First-principles data

ωB97M-V/SMD//B3LYP-D4 predicts that the first transition state in the aqueous oxidation of the Si-Ge bond of Si(GeH3)2(OH)-GeH3 (a cluster model of SiGe) by H2SO5 (3 further explicit waters, etchant at 1 mol/L, its parts already together, multistep oxidation; at this point: Si-O forms and 2 H transfers) has a Si-Ge Wiberg bond order (bond to the leaving group) of 0.97, an intrinsic atomic orbital charge on the central Si of 0.52 e, an intrinsic atomic orbital charge on the leaving Ge of 0.25 e and a Si-O Wiberg bond order (forming bond) of 0.40.
ωB97M-V/SMD//B3LYP-D4 gives the intermediate in the aqueous oxidation of the Si-Ge bond of Si(GeH3)3-GeH3 (a cluster model of SiGe) by H2O2 with NH3 (3 further explicit waters, etchant at 1 mol/L, its parts already together, multistep oxidation; at this point: adduct) a Si-Ge Wiberg bond order (bond to the leaving group) of 0.92, an intrinsic atomic orbital charge on the central Si of 0.34 e, an intrinsic atomic orbital charge on the leaving Ge of 0.20 e and a Si-O Wiberg bond order (new bond) of 0.35.